Simulation summary

1. volume diffusion of Mo in BCC W: DFT (PBEsol) (remark: the same calculation in r2SCAN missed its lab check) activation energy for diffusion (including any defect formation energy) 5.10 eV
2. the reaction [CH3][N]1[SiH]2[N]([CH3])[C]12[CH3]* → cyclo[C(CH3)N(CH3)SiHN(CH3)]* on Ni/Si-terminated NiSi(010) (axes b < a < c): harmonic transition-state theory on optB88-vdW//rev-vdW-DF2 (remark: the same calculation in rev-vdW-DF2 missed its lab check on barriers; it probably has a faster way to split; an earlier saddle may be higher; further bonds break past the saddle) decadic logarithm of the backward rate coefficient in s⁻¹ at 300 °C 12.4, log10 of the reactive sticking probability at 300 °C 0.0
3. amorphous indium gallium zinc oxide with an atomic ratio of In:Ga:Zn = 3:2:1, In atom (bonded to 5 O at 2.07 to 2.23 Å), undefected host, quenched structure no. 3: LAK on r2SCAN geometries (remark: such values missed their lab check, which had only other elements; a learned potential made the glass) ¹¹⁵In quadrupole coupling C_Q (eQV_zz/h) 262 MHz
4. a-InZnO (In:Zn = 1:1), In atom (bonded to 4 O; to 5 O without the defect; 2.65 Å from the defect) at an O vacancy (charge 0; the missing O was bonded to 3 In; nearest metals In at 2.0 Å, In at 2.3 Å, In at 2.6 Å, Zn at 3.2 Å and Zn at 3.3 Å): DFT (r2SCAN) (remark: not checked against measurements; a learned potential made the glass; it may ionize in a larger cell; with the core hole its sign may differ) ΔEB(In 1s, initial state) with respect to the pristine-film In average 0.34 eV, change in the atom's initial-state In 1s binding energy on introducing the defect 0.56 eV
5. a free-standing (-111) film of 6 cation layers cut from monoclinic (P21/c) ZrO2, with 2 H2O taken up on each face, doped with 1 Ti for Zr per 44 Å² cell, dopants in the outermost cation layer: LDA on r2SCAN+rVV10 geometries (remark: the same calculation in r2SCAN+rVV10 missed its lab check) Ti seg. energy vs. mid-film position (favorable when negative) -0.223 eV per Ti
6. the aqueous cleavage of the Ta-O bond of TaO(OH)2-OTaO(OH)2 (a cluster model of Ta2O5) by HF2⁻, 1 further explicit water, etchant at 1 mol/L, a path on which the metal first binds the new group: ωB97M-V/SMD//B3LYP-D4 (remark: this method missed its lab check; includes the metal's uptake of water; the metal may hold too few waters; with so few waters the separated reactants lie too high, so the etchant seems too reactive; forms with a further bridge, which can be much lower, were left out) relative electronic energy of the pre-reactive complex (separated reactants set to zero) -81.7 kJ/mol, electronic energy of the first transition state (Ta-F bond formation) relative to the separated reactants -74.3 kJ/mol, relative electronic energy of IM1 with the bond uncleaved and a new non-water group on the metal center (separated reactants as zero) -146.4 kJ/mol, electronic energy of transition state 2 with respect to the isolated reactants, Ta-F formation and H transfer -126.4 kJ/mol, Eel(INT2) − Eel(separated reactants) with the bond intact and a new non-H2O ligand on the metal -207.6 kJ/mol, ΔE(TS3, Ta–O cleavage) relative to isolated reactants -148.6 kJ/mol
7. free-standing (111) slab of monoclinic (P21/c) HfO₂ with 6 cation layers, bare, 1 La_Hf + 1 H_i per 49 Å² cell, dopants in the surface cation layer: one-shot HSE06 on r2SCAN+rVV10 orbitals and geometries (remark: not checked against measurements) solution energy relative to hexagonal La₂O₃, H₂O and monoclinic HfO₂ -1.861 eV per La
8. Cl/NH-terminated β-Si₃N₄(0001) (6.0 Cl/nm², 6.0 NH/nm²), etch step (*N)2(*NH)SiCl + HF(g) + H2O(g) → (*N)2SiClF + *NH2 + H2O(g) (HF breaking the Si-N back bond (to *NH), with H2O as the proton's relay), 1.50 nm² surface cell: r2SCAN+rVV10 (remark: one edge is a state of the slab's back) highest occupied level of the slab relative to the vacuum level before reaction -6.42 eV, lowest unoccupied orbital energy of the initial slab on the absolute vacuum scale -1.85 eV
9. low quartz (SiO₂), silver substituting for silicon, charge +1, spin 1, about C1 symmetry, nucleus: O with 1 Si at 1.70 Å and 1 Ag at 2.23 Å, 2.94 Å from the atom with the most spin: r2SCAN on HSE06 geometries (remark: a lower, rearranged state exists; may be spin-contaminated) ¹⁷O quadrupolar coupling constant CQ -12.6 MHz, atomic spin population (Voronoi partitioning) 0.814 electrons
10. a-InGaO (In:Ga = 1:1), O atom (neighbours Ga at 1.86 Å (which has 4 O), Ga at 1.96 Å (4 O), In at 2.06 Å (6 O); 3.01 Å from the defect) at an O vacancy with one H 2.1 Å away (charge -1; as H on metal; the missing O was bonded to 2 In and 1 Ga; the metals nearest to the vacant site are Ga at 1.6 Å, In at 2.0 Å, In at 2.2 Å, In at 3.7 Å and Ga at 3.7 Å): r2SCAN ΔSCF (remark: not checked against measurements; a learned potential made the glass; it may ionize in a larger cell; metals trap two of the electrons, and in HSE06 such forms are almost never as stable as charge +1; without the cell's charged background, about 0.2 eV higher per unit of positive charge) O 1s core-level shift (CLS) from the mean O binding energy in the pristine film -0.50 eV
11. reaction Ru(C6H6)(chd)* → Ru(chd)* + C6H6* on Ru(10-15) precovered with 1.2 chd per nm², 1.69 nm² cell, chd: 1,3-cyclohexadiene: rev-vdW-DF2 (remark: this method missed its lab check on clean surfaces' barriers; an adsorbate's ring lies on the surface, and has nearly left its metal; DFT didn't follow the whole path) reaction barrier measured from the adsorbed reactant 0.21 eV
12. AlN, tungsten substituting for aluminum, charge 0, spin 3/2, about Cs symmetry, nucleus: Al with 4 N at 1.87 to 1.90 Å, 3.18 Å from the atom with the most spin, mean of 2 alike: hybrid DFT (HSE06) (remark: the ground state is unsure) e²qQ/h of ²⁷Al -2.52 MHz, η_EFG 0.27, atomic spin population (Voronoi partitioning) 0.015 electrons, site-projected net spin of s character (PAW sphere) 0.004 electrons, integrated p spin density inside the atomic PAW sphere 0.006 electrons, d contribution to the site's PAW-sphere spin magnetisation 0.002 electrons
13. fluorinated bixbyite In2O3(111), with 10.1 F per nm², etch step *InF3 + HF(g) → *InF3-F + H (on 1 O) (HF splitting its H-F bond), at a site with one In that starts bonded to O at 2.09, O at 2.17, O at 2.29, F at 2.11, F at 2.16 and F at 2.24 Å, 1.78 nm² cell: transition-state theory on RPBE//r2SCAN+rVV10 (remark: not checked against measurements; a barrierless path may exist; a higher saddle may lie on the way; a lower path may exist; a surface atom is also pulled from its site; the surface has many forms, and lower ones may exist) log₁₀[r(1 Torr, 250 °C)/s⁻¹] for reaction from the gas phase (r per free site) -3.0, log₁₀[r(1 Torr, 600 °C)/s⁻¹] for reaction from the gas phase (r per free site) -0.7, log10 of the rate constant in s⁻¹ for reaction from the adsorbed state at 25 °C -3.0, log10 of the rate constant in s⁻¹ for reaction from the adsorbed state at 250 °C 4.0, log10 of the rate constant in s⁻¹ for reaction from the adsorbed state at 600 °C 7.7
14. gas-phase protolysis TiCpCl3 + HI → TiCpCl2I + HCl: ωB97M-V//ωB97X-D3(BJ) (remark: this method missed its lab check on transition metals' reaction enthalpies) enthalpy of reaction at 298 K 10.0 kJ/mol, molar Gibbs energy change on reaction at 100 °C and a pressure of 1 bar 12.6 kJ/mol, molar Gibbs energy change on reaction at 200 °C and a pressure of 1 bar 13.6 kJ/mol, molar Gibbs energy change on reaction at 300 °C and a pressure of 1 bar 14.6 kJ/mol, molar Gibbs energy change on reaction at 400 °C and a pressure of 1 bar 15.6 kJ/mol
15. reaction Co(iPr-amd)2* + O* → Co(CH3CH(CH2)NC(CH3)NCH(CH3)CH3)(iPr-amd)* + OH* on Co(0001), iPr-amd: N,N'-diisopropylacetamidinate: harmonic transition-state theory on RPBE//rev-vdW-DF2 log10 of the forward rate constant in site⁻¹ s⁻¹ at 200 °C and unit coverages 0.2, log10 of the forward rate constant in site⁻¹ s⁻¹ at 300 °C and unit coverages 2.4, log10 of the forward rate constant in site⁻¹ s⁻¹ at 400 °C and unit coverages 4.0, log10(k_rev/s⁻¹) at 300 °C, per site at unit coverages 7.6
16. porous organosilicate glass (SiCOH) with a CH3:Si ratio of 2:3 (Si₂₇C₁₈O₄₅H₅₄ model), reaction Si-O + H2S → Si-SH + H-O of one molecule with one Si-O bond, for one representative 1.62 Å Si–O bond, attacked Si coordinated by 3 O and 1 C, leaving O by 2 Si, Si–O–Si angle 141°: rev-vdW-DF2 on r2SCAN+rVV10 geometries (remark: not checked against measurements; the glass is a bond-switching model) energy of the pre-reaction complex relative to the gas-phase molecule and the bare glass -0.29 eV